Calculations on GaAl4P2As3 [R3m] with DFT (PBEsol) yield an elastic modulus C13 of 40.20 GPa, an elastic modulus C33 of 152.0 GPa, an elastic modulus C44 of 37.44 GPa, a Voigt-Reuss-Hill Poisson ratio ν_VRH of 0.267, an estimated Vickers hardness (empirical correlation) of 6.447 GPa and a longitudinal sound velocity vl (polycrystalline) of 6.170 km s⁻¹.